Al3 O6 Y1 (space group R-3) was studied in MS-B86bl, where its electron effective mass equals 0.41 m_0.
Within DFT-r2SCAN, half-Heusler YNiSb (-1.6% (001) biaxial strain) (remark: doubtful) is found to have an electron effective mass of 0.77 m_0.
SrIn2O4 (space group I4/mmm) was studied in TASK, where its electron effective mass equals 0.31 m_0.
Within DFT-r2SCAN, Al2 Mg3 P4 (space group C2/c) (at 6 GPa) is found to have an electron effective mass of 0.39 m_0.
CsKLaBiSe4 (space group P2/m) was studied in DFT-PBEsol (remark: doubtful), where its electron effective mass equals 0.29 m_0.
Within HISS+SOC, C1 Cl1 N1 (space group R3m) is found to have an electron effective mass of 1.00 m_0.
Within DFT-PBEsol, Cu1 F6 Rb1 (space group R-3m) (lattice parameters set to RbAgF6 values) (remark: doubtful) is found to have an electron effective mass of 3.66 m_0.
S1 Se1 Si1 (space group Ima2) was studied in HSE06+D3, where its electron effective mass equals 0.87 m_0.
Within DFT-r2SCAN, C8H2F4O4 (space group C2/m) (at 4.5 GPa) (remark: doubtful) is found to have an electron effective mass of 2.89 m_0.
Within r2SCAN+D4, rh-In2O3 is found to have an electron effective mass of 0.19 m_0. In experiments on In2O3 (cubic, Ia-3), the electron mass is 0.3 m_e.
F8 Ge2 Zr1 (space group C2/m) (under uniaxial strain of -0.5% in the [010] direction) was studied in r2SCAN+rVV10 (remark: doubtful), where its electron effective mass equals 1.72 m_0.
Bi1 Ga1 Pt2 Zr2 (space group I-42d) (+2% (110) biaxial strain, out-of-plane dimension fixed) was studied in DFT-HSE06, where its electron effective mass equals 0.71 m_0.
ordered Sr0.5Ca0.5Ti2O5 (space group P1) was studied in DFT-PBEsol (remark: doubtful), where its electron effective mass equals 1.26 m_0.
C11H12FIN4O3 (space group P1) (at 1 GPa) was studied in rVV10, where its electron effective mass equals 1.83 m_0.
Sn6H16O4P2 (space group P-1) was studied in rVV10 (remark: doubtful: it relaxed to a cell whose proportions differ from the given one's by over 8%), where its electron effective mass equals 0.52 m_0.
Within GFN1-xTB (tight binding), 6H-SiC (space group P63mc) (+1.5% shear strain between [1-100] and [11-20]) (remark: doubtful) is found to have an electron effective mass of 0.61 m_0. As measured, unstrained SiC (6H, P63mc) has an electron mass of 0.69 m_e.
Within TASK, Kr (space group Fm-3m) is found to have an electron effective mass of 0.53 m_0. Experiment gives Kr (solid, Fm-3m) an electron mass of 0.5 m_e (from Wannier series of methyl iodide impurity, impurity absorption spectra).
Within DFT-r2SCAN, ordered ZnS0.25Se0.5Te0.25 (space group P-4m2) is found to have an electron effective mass of 0.13 m_0.
Within DFT-r2SCAN, monoclinic AgSbS2 (space group C2/c) (+2.4% (100) biaxial strain) is found to have an electron effective mass of 0.67 m_0.
Within DFT-PBEsol, S1 Sr1 (space group Pm-3m) is found to have an electron effective mass of 0.33 m_0.
Br2 H4 O2 Pb1 (space group C2/m) was studied in DFT-PBEsol, where its electron effective mass equals 0.61 m_0.
Ba1 O5 Pb1 Zr1 (space group C2/c) (-0.5% (100) biaxial strain) was studied in DFT-PBEsol, where its electron effective mass equals 0.35 m_0.
Within DFT (LDA), brookite TiO2 (space group Pbca) is found to have an electron effective mass of 1.23 m_0. Experimentally, TiO2 (anatase, I41/amd) has an electron mass of 1 m_e (single crystal).
Within DFT-r2SCAN, Ba1 O3 Pd1 (space group P6_3mc) (lattice parameters set to CaPdO3 values) is found to have an electron effective mass of 1.04 m_0.